According to PET-OMat-S+D3(BJ) (machine-learned potential), HfSnS2Se2 (Pm) has a formation energy from the elements of -0.94 eV/atom.